{"compound": "C2/m β-Ga₂O₃ with 8.33% Nb-for-Ga substitution (3.2×10²¹ dopants per cm³)", "system": "periodic supercell, dopant charge state q = 0, site next to 6 O, undoped r2SCAN cell parameters, site point group m, SOC not included", "method": "LAK on r2SCAN geometries", "remark": "not checked against measurements; dopant states pin the Fermi level, so the carrier count is an estimate", "projection of the CBM state onto Nb [%]": 13, "minority-minus-majority spin splitting of the conduction band minimum (CBM) [eV]": -0.038}